Simulation summary

Q: What does r²SCAN+rVV10 give for the band of the bend of OH bonded to Si (the lower in wavenumber of 2 such; one mode per cell) at the reacting site before the step O-H* + O-Hf(NEtMe)3* → (O)2Hf(NEtMe)2* + HNEtMe (earlier: Hf(NEtMe)4 binds at O-H and loses NEtMe as HNEtMe) on amorphous SiO2 surface model (OH coverage = 4.1 nm⁻²) (simulation cell of 1.5 nm²) (remark: not checked against measurements; one small patch, and a learned potential made the glass)?
A: The infrared intensity (per cell, field normal to the surface) is 1.9 km/mol.

Task: estimate the r2SCAN meta-GGA result for an unsupported (100) film with a thickness of 1.79 nm, made of nickel disilicide in Fm-3m (13 atomic layers, Si-terminated on both sides, T = 300 K, transport along [001]) (remark: not checked against measurements).
Answer: ballistic conductance per width (Fermi level shifted by -0.2 eV) 14.2 G₀/nm, ballistic conductance per width (Fermi level shifted by -0.1 eV) 13.7 G₀/nm, ballistic conductance per width (Fermi level shifted by +0.1 eV) 13.7 G₀/nm and ballistic conductance per width (Fermi level shifted by +0.2 eV) 14.3 G₀/nm

Task: estimate the rev-vdW-DF2//r²SCAN+rVV10 result for AlCl3 adsorbed on a full inhibitor layer of butanethiol (bound by BuSH → C4H9S* + ½ H2; 5.7 per nm²), less one molecule per cell, on bare Ru(0001) slab (supercell area of 1.57 nm²) (remark: not checked against measurements).
Answer: molecular adsorption energy (negative if bound) -2.02 eV

Task: estimate the r²SCAN + T-matrix and Boltzmann transport result for a substitutional Mg atom in cubic diamond (carbon) (charge state +1, 3 unpaired electrons, free-carrier scattering neglected, defect concentration 1 × 10²⁰ cm⁻³) (remark: this method missed its lab check on dopants that give free carriers; leaves out scattering by the defect's spin or reorientation).
Answer: mean phonon-defect scattering rate from the mass change alone (4 THz) 0.047 ns⁻¹, mean phonon-defect scattering rate from the mass change alone (6 THz) 0.27 ns⁻¹, mean phonon-defect scattering rate from the mass change alone (8 THz) 1.0 ns⁻¹, mean phonon-defect scattering rate from the mass change alone (12 THz) 10 ns⁻¹, mean phonon-defect scattering rate from the mass change alone (16 THz) 64 ns⁻¹ and mean phonon-defect scattering rate from the mass change alone (24 THz) 49 ns⁻¹

Task: estimate the r2SCAN meta-GGA result for an O atom (bonded to 1 In and 2 Ga; 2.60 Å from the defect) at an O vacancy (charge 0; the missing O was bonded to 2 Ga and 1 Zn; nearest metals Ga at 1.6 Å, Ga at 1.7 Å, Zn at 2.6 Å, Ga at 3.3 Å and Zn at 3.5 Å) in low-density amorphous InGaZnO4 (5.24 g/cm³) (remark: such values missed their lab check; a learned potential made the glass).
Answer: quadrupole coupling C_Q of ¹⁷O 5.19 MHz and field-gradient asymmetry η 0.22

Task: estimate the harmonic transition-state theory on optB88-vdW//rev-vdW-DF2 result for the elementary step CH2NH* → CH2* + NH* on Si-terminated RhSi(011) in the MnP structure (b < a < c setting) (remark: the same calculation in rev-vdW-DF2 missed its lab check on barriers).
Answer: log10 of the forward rate constant in s⁻¹ (200 °C) -1.2, log10 of the forward rate constant in s⁻¹ (300 °C) 1.5, log10 of the forward rate constant in s⁻¹ (400 °C) 3.3, log10 of the backward rate constant in s⁻¹ (300 °C, per site at unit coverages) 5.9 and log10 of the reaction probability per collision from the gas (300 °C) -4.1

Task: estimate the one-shot HSE06 on r²SCAN+rVV10 orbitals and geometries result for a slab model of the orthorhombic Pbcn HfO2 (100) surface (free-standing, 6 cation layers) (1 oxygen per 30 Å² of each face exchanged for 2 fluorine apiece, indices for lattice parameters 4.9, 5.7 and 5.2 Å) (remark: not checked against measurements; the k-mesh can miss a band edge).
Answer: electron affinity (from the bulk band edge, mean of both faces) 3.00 eV

Task: estimate the r²SCAN+rVV10 on rescaled rev-vdW-DF2 geometries result for atomic Cl on the Rh(100) surface (1.7 Cl atoms/nm², most stable site) (remark: the same calculation in rev-vdW-DF2 missed its lab check on pure metals).
Answer: adsorption energy (Cl taken from gaseous HCl minus ½ H2, negative if exothermic) -1.74 eV